Simulation summary

crystal & case & functional & remark & E$_{TS}$ − E$_{IS}$, with the reactants adsorbed separately as the initial state [eV] \\
\hline
reaction CH$_3$C(O)CCHC(CCH)CH(CH)CH$_2$* + O* → CH$_3$C(O)CCHC(CCH)CH(C)CH$_2$* + OH* on the Ru(10$\bar{1}$5) surface & - & rev-vdW-DF2 & this method missed its lab check & 1.48 \\
reaction CH$_3$C(O)NC* + O* → CH$_2$C(O)NC* + OH* on the Ni(111) surface & - & RPBE//rev-vdW-DF2 & - & 1.51 \\
reaction Rh(C2H4)2(Cp)* + O* → Rh(cyclo[CCHCHCHCH])(C2H4)2* + OH* on Rh(211) & - & r2SCAN+rVV10//rev-vdW-DF2 & the same calculation in rev-vdW-DF2 missed its lab check; the slab's lower magnetic state isn't used & 1.37 \\
reaction Ir(Me-amd)(CO)2* + O* → Ir(CH3NC(CH3)NCH2)(CO)2* + OH* on Ir(111) & Me-amd: N,N'-dimethylacetamidinate & r2SCAN+rVV10//rev-vdW-DF2 & the same calculation in rev-vdW-DF2 missed its lab check & 1.35 \\
reaction CH$_3$CH(CH$_3$)NC(CH$_3$)NC(CH$_2$)CH$_2$* + O* → CH$_3$CH(CH$_2$)NC(CH$_3$)NC(CH$_2$)CH$_2$* + OH* on the Cu(111) surface & - & r2SCAN+rVV10//rev-vdW-DF2 & the same calculation in rev-vdW-DF2 missed its lab check & 1.22 \\
reaction NH2* + NH* → NH3* + N* on N/Ti-terminated TiN(100) & - & r2SCAN+rVV10//rev-vdW-DF2 & the same calculation in rev-vdW-DF2 missed its lab check & 1.08 \\
reaction Mo(PhEt)* + O* → Mo* + cyclo[C(CH2CH3)(O)CHCHCHCHCH]* on Mo(110) & PhEt: ethylbenzene & r2SCAN+rVV10//rev-vdW-DF2 & the same calculation in rev-vdW-DF2 missed its lab check; the saddle is only one stage's, and another may be higher; the barrier may be far too high, as the path may not begin at the reactant's lowest pose; DFT didn't follow the whole path & 3.04 \\
formation of Al(CH$_3$CH(CH$_2$)CH$_3$)3Cl* and Cu* from Al(CH$_3$CH(CH$_2$)CH$_3$)3* and CuCl* on the Al-terminated (001) facet of θ-phase CuAl$_2$ & - & r2SCAN+rVV10//rev-vdW-DF2 & the same calculation in rev-vdW-DF2 missed its lab check; only an estimate, as no saddle converged; further bonds break past the saddle & 0.96 \\
the reaction MoCl4* + H* → MoCl3* + HCl* on Si-terminated hexagonal MoSi2(10-11) & - & rev-vdW-DF2 & this method missed its lab check; the surface itself rearranges; the saddle is only one stage's, and another may be higher; DFT didn't follow the whole path & 1.12 \\
TaNI$_3$* + H* → TaNI$_2$* + HI* on the N-terminated ε-TaN(10$\bar{1}$1) surface & - & optB88-vdW//rev-vdW-DF2 & the same calculation in rev-vdW-DF2 missed its lab check; the barrier may be too low, as DFT didn't follow the whole path; the saddle is mainly another motion than the bond's breaking & 2.54 \\
the reaction TaF5* + SiI3* → TaF4* + SiFI3* on Si-terminated TaSi2(10-12) & - & rev-vdW-DF2 & this method missed its lab check; further bonds break past the saddle & 0.73 \\
reaction C$_2$H$_5$* + O* → CH$_3$CH* + OH* on the Co(0001) surface & - & rev-vdW-DF2 & this method missed its lab check & 1.15 \\
reaction Si2H6* + Cl* → SiH3SiH2* + HCl* on Si-terminated ZrSi2(021) (axes c < a < b) & - & rev-vdW-DF2 & this method missed its lab check; a pose with a barely broken bond is lower & 1.58 \\
reaction TiCpCl3* + Al* → TiCpCl2* + AlCl* on Al-terminated γ-TiAl(110) & - & r2SCAN+rVV10//rev-vdW-DF2 & the same calculation in rev-vdW-DF2 missed its lab check; the energy of spin polarization is rev-vdW-DF2's; the slab's lower magnetic state isn't used & 0.23 \\
the reaction Co(CH3)Cl* + H* → CoCl* + CH4* on Al/Co-terminated CoAl(110) & - & rev-vdW-DF2 & this method missed its lab check; the saddle is only one stage's, and another may be higher; DFT didn't follow the whole path & 0.62 \\
reaction SiF* + H* → HF* + Si* on Si-terminated C54-TiSi2(111) & - & rev-vdW-DF2 & this method missed its lab check; a lower path, on which other bonds change too, may exist & 1.75 \\
reaction ScCp2Cl* + Al(N(CH3)2)2* → ScCp2* + Al(N(CH3)2)2Cl* on Al/Sc-terminated Al3Sc(111) & - & RPBE//rev-vdW-DF2 & - & 1.16 \\
reaction TiCpCl2* + Al(CH3)2Cl2* → Ti(CH3)CpCl2* + Al(CH3)Cl2* on Al-terminated Al3Ti(110) & - & r2SCAN+rVV10//rev-vdW-DF2 & the same calculation in rev-vdW-DF2 missed its lab check; may include the slab's own magnetism; only an estimate, as no saddle converged; further bonds break past the saddle & 2.11 \\